First-principles data

r2SCAN predicts that GdAsO [Imm2] has a volume per atom of 19 Å³/atom.

HSE06 predicts that TlPbZrNbO6 [R3m] has a volume per atom of 14 Å³/atom.

r2SCAN predicts that the (10-10) surface of TmGeO [P63mc] has a WF of 3.9 eV.

r2SCAN gives ordered Mn5Ge1.5Si1.5 [P-62m] a B0 of 131 GPa.

r2SCAN predicts that La2Ti4O11 [P21] has a B0 of 171 GPa.

HSE06+D3 gives BSe [P-3m1] a calculated smallest valence-to-conduction band separation at the same k-point of 3.91 eV, a calculated Eg (with SOC) of 2.47 eV, a theoretical density of 4.78 g/cm^3 and an E_compound − E_competing phases of 15 meV/atom.

HSE06 with independent particles gives inverse trirutile Cr2WO6 [P42/mnm] (wavelength: 193) an α at 193 nm based on the HSE06 electronic structure of 73.90 per μm, an ion-clamped IPA dielectric constant computed on HSE06 bands of 5.33 and an Abbe value based on the HSE06 electronic structure of 16.2.

r²SCAN+rVV10 gives Pt3AuIn7Sn [R3m] a width of the photon-energy range with indefinite permittivity of 0.00 eV, a C* of 9, a CIELAB lightness of 77, a CIELAB a* of 9, a b* value of 0.0 and a minimum principal-axis plasma energy ħω_p,min of 6.76 eV.